Computed values

## NaSr$_3$NbO$_6$ [R$\bar{3}$c, rhombohedral], p-type conduction
HSE06 with spin–orbit coupling results
Seebeck coefficient at 300 K (doping 1e+18 per cm³): 730 μV/K
Seebeck coefficient at 300 K (doping 1e+19 per cm³): 532 μV/K
Seebeck coefficient at 300 K (doping 1e+20 per cm³): 335 μV/K
Seebeck coefficient at 300 K (doping 1e+21 per cm³): 146 μV/K